DFT results

MnFe3 (space group P-6m2, No. 187); DFT-PBEsol; electronic DOS in a window of about ±0.2 eV centered on the Fermi energy: 1.132 states/eV per atom
MnFePd3Ni3 (space group P-4m2, No. 115); r2SCAN+rVV10; electronic DOS in a window of about ±0.2 eV centered on the Fermi energy: 0.513 states/eV per atom; spin polarization near EF: -47.80 %; max. atomic spin moment ms: 3.819 μ_B
BaSrRu2O6 (space group Amm2, No. 38), [001], [010] shear strain component = +1.5%; DFT-PBEsol; electronic DOS in a window of about ±0.2 eV centered on the Fermi energy: 0.598 states/eV per atom; strain energy: 0.678 meV per atom; stress in shear: 1.150 GPa
Pt3PdFe3 (space group R3, No. 146); DFT-r2SCAN; electronic DOS in a window of about ±0.2 eV centered on the Fermi energy: 0.666 states/eV per atom; spin polarization near EF: -60.09 %; max. atomic spin moment ms: 3.200 μ_B